Computed values

Cu [Fm-3m], cleavage through a sheet of Bi on Cu sites in the (111) plane, 18.09 Bi per nm² or 1 per primitive cell of the plane, neutral cell, cut between atomic planes 2.06 Å apart | RPBE on rescaled r²SCAN geometries (remark: the same calculation in r2SCAN missed its lab check; the guests by themselves already part the crystal) | change in relaxed work of separation per Bi atom (bulk-to-surface segregation energy, negative if embrittling) -0.60 eV | relative change in relaxed work of separation with respect to the pure crystal -74.0 %